{"compound": "ZrSnO4", "space_group": "C2", "system": "+0.5% biaxial strain in the (001) plane", "method": "DFT-PBEsol", "remark": "doubtful", "directional harmonic mean hole mass ⟨1/mh*⟩⁻¹ [m_e]": 3.323}
{"compound": "24R-SiC", "space_group": "R3m, no. 160", "system": "+0.75% axial strain in the [11-20] direction", "method": "GFN1-xTB (tight binding)", "directional harmonic mean hole mass ⟨1/mh*⟩⁻¹ [m_e]": 0.925, "measured": "unstrained SiC (alpha, wurtzite, P63mc): hole mass 1 m_e (300 K)"}
{"compound": "SnZnO2", "space_group": "P4mm, no. 99", "method": "mBJ", "remark": "doubtful", "directional harmonic mean hole mass ⟨1/mh*⟩⁻¹ [m_e]": 1.159}
{"compound": "SnGeSeTe", "space_group": "Pmc2_1, no. 26", "system": "-2% (100) biaxial strain", "method": "rev-vdW-DF2", "remark": "doubtful: the gap is so narrow that the bands may be inverted", "directional harmonic mean hole mass ⟨1/mh*⟩⁻¹ [m_e]": 0.153}
{"compound": "KPbCl3", "space_group": "Pm-3m", "method": "vdW-DF-cx", "directional harmonic mean hole mass ⟨1/mh*⟩⁻¹ [m_e]": 0.171, "Hill-averaged shear modulus GH [GPa]": 9.24, "Young's modulus (Voigt–Reuss–Hill average) [GPa]": 25.05, "second-order elastic constant C11 [GPa]": 69.65, "second-order elastic constant C12 [GPa]": 8.58}
{"compound": "GaInCu2O4", "space_group": "P-3m1, no. 164", "method": "AM05", "remark": "doubtful", "directional harmonic mean hole mass ⟨1/mh*⟩⁻¹ [m_e]": 2.863}
{"compound": "calcite-type GaBO3", "space_group": "R-3c, no. 167", "system": "+2.4% (0001) biaxial strain", "method": "DFT-r2SCAN", "remark": "doubtful", "directional harmonic mean hole mass ⟨1/mh*⟩⁻¹ [m_e]": 1.512}
{"compound": "ZnCd3Cl8", "system": "isolated sheet", "method": "DFT-r2SCAN", "directional harmonic mean hole mass ⟨1/mh*⟩⁻¹ [m_e]": 1.039}
{"compound": "HgMg4O5", "space_group": "Immm, no. 71", "method": "PBE+D3", "remark": "doubtful", "directional harmonic mean hole mass ⟨1/mh*⟩⁻¹ [m_e]": 2.148}
{"compound": "Al2ScInN4", "space_group": "P3m1, no. 156", "method": "DFT-PBE", "directional harmonic mean hole mass ⟨1/mh*⟩⁻¹ [m_e]": 0.851, "Hill-averaged shear modulus GH [GPa]": 66.46, "Young's modulus (Voigt–Reuss–Hill average) [GPa]": 174.4, "second-order elastic constant C11 [GPa]": 256.1, "second-order elastic constant C12 [GPa]": 105.7}
{"compound": "RbCsGe2Br6", "space_group": "P4/mmm, no. 123", "system": "at the lattice parameters of CsRbSn2Br6", "method": "PBE+D3(BJ)", "directional harmonic mean hole mass ⟨1/mh*⟩⁻¹ [m_e]": 0.192}
{"compound": "AgBS2", "space_group": "I-42d", "method": "DFT-PBE", "directional harmonic mean hole mass ⟨1/mh*⟩⁻¹ [m_e]": 0.784}
{"compound": "GaY5N6", "space_group": "Cm", "method": "DFT-PBE", "directional harmonic mean hole mass ⟨1/mh*⟩⁻¹ [m_e]": 0.434}
{"compound": "NaAuTe4", "space_group": "P2/c, no. 13", "system": "at 2 GPa", "method": "DFT-PBE", "remark": "doubtful: the gap is so narrow that the bands may be inverted", "directional harmonic mean hole mass ⟨1/mh*⟩⁻¹ [m_e]": 0.306}
{"compound": "SiZr2TiO8", "space_group": "I-4, no. 82", "method": "WC", "directional harmonic mean hole mass ⟨1/mh*⟩⁻¹ [m_e]": 2.241}
{"compound": "GeHf3O8", "space_group": "Cmmm, no. 65", "method": "rev-vdW-DF2", "directional harmonic mean hole mass ⟨1/mh*⟩⁻¹ [m_e]": 1.910}
{"compound": "Sc3AlN4", "space_group": "P-43m", "system": "+1.5% uniaxial strain along [110], other dimensions held", "method": "DFT-PBEsol", "directional harmonic mean hole mass ⟨1/mh*⟩⁻¹ [m_e]": 2.010, "strain energy per atom [meV per atom]": 2.042, "stress along the uniaxial loading direction (positive for tension) [GPa]": 3.498}
{"compound": "MnSbS3", "space_group": "R-3, no. 148", "method": "vdW-DF-C09", "remark": "doubtful: the gap is so narrow that the bands may be inverted", "directional harmonic mean hole mass ⟨1/mh*⟩⁻¹ [m_e]": 0.975}
{"compound": "Mg3Zn2CdS3Se3", "space_group": "P31m", "method": "r2SCAN+D4", "directional harmonic mean hole mass ⟨1/mh*⟩⁻¹ [m_e]": 0.405}
{"compound": "ZnMg2O3", "space_group": "P-3m1, no. 164", "system": "+3% axial strain in the [0001] direction", "method": "DFT-PBE", "directional harmonic mean hole mass ⟨1/mh*⟩⁻¹ [m_e]": 1.062, "strain energy per atom [meV per atom]": 7.518, "stress along the uniaxial loading direction (positive for tension) [GPa]": 8.500}
{"compound": "Ga2Sc3Y2N7", "space_group": "Imm2, no. 44", "system": "at the lattice parameters of Y2Sc3In2N7", "method": "DFT-PBE", "directional harmonic mean hole mass ⟨1/mh*⟩⁻¹ [m_e]": 0.813}
{"compound": "Sc4AlInN6", "space_group": "C2", "method": "DFT-PBE", "directional harmonic mean hole mass ⟨1/mh*⟩⁻¹ [m_e]": 0.542}
{"compound": "GaAl2As3", "space_group": "Imm2", "system": "-1.2% uniaxial strain along [100]", "method": "mBJ", "directional harmonic mean hole mass ⟨1/mh*⟩⁻¹ [m_e]": 0.266}
{"compound": "Pb4MgS3Se2", "space_group": "Cm, no. 8", "method": "mBJ", "directional harmonic mean hole mass ⟨1/mh*⟩⁻¹ [m_e]": 0.277}